Computed values

Calculations on the reaction GaCH3(g) + H* → GaH(CH3)* (insertion in a surface bond) at a surface P atom on In<sub>0.5</sub>Ga<sub>0.5</sub>P(001)-2×2:H (1.28 nm² periodic cell with one H atom on every dimer) with r2SCAN+rVV10 (remark: one random arrangement of the alloy) yield a d(Ga–P) at the TS (bond formed) of 3.18 angstrom, a d(Ga–H) at the TS (bond formed) of 1.73 angstrom, a transition-state interatomic distance of the P–H bond broken in the reaction of 1.75 angstrom and a minimum possible magnitude of the imaginary frequency at the saddle point of 511 cm^-1.